{"compound": "scission of surface-bound CH3OH into surface-bound CH3 and OH on Ru(0001) predosed with F to 11.8 atoms/nm²", "system": "A = 1.02 nm²", "method": "harmonic transition-state theory on RPBE//rev-vdW-DF2", "log10 of the forward rate constant in s⁻¹ (200 °C)": -15.7, "log10 of the forward rate constant in s⁻¹ (300 °C)": -10.7, "log10 of the forward rate constant in s⁻¹ (400 °C)": -7.2, "log10 of the backward rate constant in s⁻¹ (300 °C, per site at unit coverages)": 2.6, "log10 of the reaction probability per collision from the gas (300 °C, if the layer doesn't block it)": -23.7}
{"compound": "reaction Ir(EtCp)(chd)* + O* → Ir(cyclo[C(CHCH3)CHCHCHCH])(chd)* + OH* on Ir(111) precovered with 7.4 O per nm²", "system": "1.61 nm² cell, chd: 1,3-cyclohexadiene", "method": "harmonic transition-state theory on optB88-vdW//rev-vdW-DF2", "remark": "the same calculation in rev-vdW-DF2 missed its lab check on clean surfaces' barriers; includes a transfer of charge that depends on the cell, and is probably overstated; an adsorbed state may be short-lived; may be too fast, as any rise to the separated fragments isn't counted", "log10 of the forward rate constant in s⁻¹ (200 °C, per site at unit coverages)": 3.2, "log10 of the forward rate constant in s⁻¹ (300 °C, per site at unit coverages)": 4.9, "log10 of the forward rate constant in s⁻¹ (400 °C, per site at unit coverages)": 6.1}
{"compound": "reaction SiH3Cl* → SiH3* + Cl* on Si-terminated CoSi2(111) precovered with 2.7 Me-amd per nm²", "system": "1.49 nm² cell, Me-amd: N,N'-dimethylacetamidinate", "method": "harmonic transition-state theory on RPBE//rev-vdW-DF2", "remark": "the layer has a lower arrangement that the search missed; the saddle is mainly another motion than the bond's breaking; the reactant is unbound in this method, so this means little", "log10 of the forward rate constant in s⁻¹ (200 °C)": -1.8, "log10 of the forward rate constant in s⁻¹ (300 °C)": 0.5, "log10 of the forward rate constant in s⁻¹ (400 °C)": 2.2}
{"compound": "the reaction Hf(NH)F2* → Hf(HF)NF* on Hf/N-terminated HfN(100)", "method": "harmonic transition-state theory on RPBE//rev-vdW-DF2", "remark": "probably too high; no saddle, and the path may rise further", "log10 of the forward rate constant in s⁻¹ (200 °C)": -15.4, "log10 of the forward rate constant in s⁻¹ (300 °C)": -10.3, "log10 of the forward rate constant in s⁻¹ (400 °C)": -6.8}
{"compound": "decomposition COOH* → CO* + OH* on θ-CuAl2(101) with Al/Cu termination", "method": "harmonic transition-state theory on r2SCAN+rVV10//rev-vdW-DF2", "remark": "the same calculation in rev-vdW-DF2 missed its lab check on barriers; the saddle is mainly another motion than the bond's breaking", "log10 of the forward rate constant in s⁻¹ (200 °C)": 4.7, "log10 of the forward rate constant in s⁻¹ (300 °C)": 6.2, "log10 of the forward rate constant in s⁻¹ (400 °C)": 7.3, "log10 of the backward rate constant in s⁻¹ (300 °C, per site at unit coverages)": 1.5}
{"compound": "AlH(CH3)2 + NiCl2 → AlH(CH3)2Cl + NiCl reaction with all species adsorbed on Al-terminated Ni2Al3(10-11)", "method": "harmonic transition-state theory on rev-vdW-DF2", "remark": "this method missed its lab check on barriers", "log10 of the forward rate constant in s⁻¹ (200 °C, per site at unit coverages)": 8.5, "log10 of the forward rate constant in s⁻¹ (300 °C, per site at unit coverages)": 9.2, "log10 of the forward rate constant in s⁻¹ (400 °C, per site at unit coverages)": 9.6, "log10 of the backward rate constant in s⁻¹ (300 °C, per site at unit coverages)": 8.8}
{"compound": "bond scission in cyclo[CH(SiH)CHCHCHCH]* giving (Cp)* and SiH* on the Si-terminated (210) facet of HfSi (cell edges b < c < a)", "method": "harmonic transition-state theory on RPBE//rev-vdW-DF2", "log10 of the forward rate constant in s⁻¹ (200 °C)": 7.1, "log10 of the forward rate constant in s⁻¹ (300 °C)": 8.2, "log10 of the forward rate constant in s⁻¹ (400 °C)": 9.0, "log10 of the backward rate constant in s⁻¹ (300 °C, per site at unit coverages)": 5.2}
{"compound": "Al(N(CH3)2)(CH3)2(ads) → Al(CH3)2(ads) + N(CH3)2(ads) on D0₂₃ ZrAl3(110) (Al-terminated)", "method": "harmonic transition-state theory on rev-vdW-DF2", "remark": "this method missed its lab check on barriers", "log10 of the forward rate constant in s⁻¹ (200 °C)": 3.6, "log10 of the forward rate constant in s⁻¹ (300 °C)": 5.4, "log10 of the forward rate constant in s⁻¹ (400 °C)": 6.6, "log10 of the backward rate constant in s⁻¹ (300 °C, per site at unit coverages)": 3.5, "log10 of the reaction probability per collision from the gas (300 °C)": 0.0}
{"compound": "the reaction SiH2Cl2* → SiHCl2* + H* on Ni/Si-terminated NiSi(111) precovered with 0.6 iPr-dad per nm²", "system": "1.54 nm² cell, iPr-dad: 1,4-diisopropyl-1,4-diazabutadiene", "method": "harmonic transition-state theory on r2SCAN+rVV10//rev-vdW-DF2", "remark": "the same calculation in rev-vdW-DF2 missed its lab check on clean surfaces' barriers", "log10 of the forward rate constant in s⁻¹ (200 °C)": 8.3, "log10 of the forward rate constant in s⁻¹ (300 °C)": 8.9, "log10 of the forward rate constant in s⁻¹ (400 °C)": 9.3, "log10 of the backward rate constant in s⁻¹ (300 °C, per site at unit coverages)": -4.4, "log10 of the reaction probability per collision from the gas (300 °C, if the layer doesn't block it)": -2.9}
{"compound": "O2_ad → 2 O_ad on Rh(100)", "method": "harmonic transition-state theory on rev-vdW-DF2", "remark": "this method missed its lab check on barriers; it probably has a faster way to split; the saddle is mainly another motion than the bond's breaking", "log10 of the forward rate constant in s⁻¹ (200 °C)": 12.0, "log10 of the forward rate constant in s⁻¹ (300 °C)": 12.1, "log10 of the forward rate constant in s⁻¹ (400 °C)": 12.1, "log10 of the backward rate constant in s⁻¹ (300 °C, per site at unit coverages)": -9.9, "log10 of the reaction probability per collision from the gas (300 °C)": 0.0}
{"compound": "reaction Ru(C6H6)(chd)* → Ru(cyclo[CH2CHCHCHCHCH])(C6H6)* + H* on Al-terminated RuAl(100) precovered with 4.3 C2H5 per nm²", "system": "1.61 nm² cell, chd: 1,3-cyclohexadiene", "method": "harmonic transition-state theory on rev-vdW-DF2", "remark": "this method missed its lab check on clean surfaces' barriers; may be too fast, as any rise to the separated fragments isn't counted", "log10 of the forward rate constant in s⁻¹ (200 °C)": 2.3, "log10 of the forward rate constant in s⁻¹ (300 °C)": 4.1, "log10 of the forward rate constant in s⁻¹ (400 °C)": 5.3, "log10 of the reaction probability per collision from the gas (300 °C, if the layer doesn't block it)": -9.3}
{"compound": "H transfer from adsorbed Mo(N(CH3)2)4 to the surface to form Mo(CH3NCH2)(N(CH3)2)3* + H* on Mo(321) already covered with 5.4 Al atoms/nm²", "system": "A = 1.67 nm²", "method": "harmonic transition-state theory on rev-vdW-DF2", "remark": "this method missed its lab check on clean surfaces' barriers; may be too fast, as any rise to the separated fragments isn't counted", "log10 of the forward rate constant in s⁻¹ (200 °C)": 12.0, "log10 of the forward rate constant in s⁻¹ (300 °C)": 12.2, "log10 of the forward rate constant in s⁻¹ (400 °C)": 12.3, "log10 of the reaction probability per collision from the gas (300 °C)": 0.0}
{"compound": "reaction AlCpI2* → AlI2* + (Cp)* on Al/Cu-terminated η2-CuAl(001) (axes b < c < a)", "method": "harmonic transition-state theory on r2SCAN+rVV10//rev-vdW-DF2", "remark": "the same calculation in rev-vdW-DF2 missed its lab check on barriers; an adsorbate's ring lies on the surface, and has nearly left its metal", "log10 of the forward rate constant in s⁻¹ (200 °C)": 3.7, "log10 of the forward rate constant in s⁻¹ (300 °C)": 5.4, "log10 of the forward rate constant in s⁻¹ (400 °C)": 6.5}
{"compound": "elementary step CH3N(CH)CH2CH(CH3)O* + O* → CH3N(C)CH2CH(CH3)O* + OH* on Ni(111)", "method": "harmonic transition-state theory on optB88-vdW//rev-vdW-DF2", "remark": "the same calculation in rev-vdW-DF2 missed its lab check on barriers; only an estimate, as no saddle converged", "log10 of the forward rate constant in s⁻¹ (200 °C, per site at unit coverages)": 7.4, "log10 of the forward rate constant in s⁻¹ (300 °C, per site at unit coverages)": 8.5, "log10 of the forward rate constant in s⁻¹ (400 °C, per site at unit coverages)": 9.3, "log10 of the backward rate constant in s⁻¹ (300 °C, per site at unit coverages)": 3.4}
{"compound": "reaction AlH3(N(CH3)3)* → AlH2(N(CH3)3)* + H* on Al-terminated Al3Ti(110) precovered with 6.4 I per nm²", "system": "A = 1.4 nm²", "method": "harmonic transition-state theory on RPBE//rev-vdW-DF2", "remark": "an adsorbed state may be short-lived; the layer has a lower arrangement that the search missed; may be too fast, as any rise to the separated fragments isn't counted; the reactant is unbound in this method, so this means little", "log10 of the forward rate constant in s⁻¹ (200 °C)": 12.3, "log10 of the forward rate constant in s⁻¹ (300 °C)": 12.5, "log10 of the forward rate constant in s⁻¹ (400 °C)": 12.6}
{"compound": "reaction Si2Cl6* → 2 SiCl3* on Si-terminated tetragonal MoSi2(112) precovered with 3.2 PF3 per nm²", "system": "A = 1.24 nm²", "method": "harmonic transition-state theory on RPBE//rev-vdW-DF2", "remark": "an adsorbed state may be short-lived; a lower path may have been missed; only an estimate, as no saddle converged; may be too fast, as any rise to the separated fragments isn't counted; the reactant is unbound in this method, so this means little", "log10 of the forward rate constant in s⁻¹ (200 °C)": -3.1, "log10 of the forward rate constant in s⁻¹ (300 °C)": -0.5, "log10 of the forward rate constant in s⁻¹ (400 °C)": 1.3}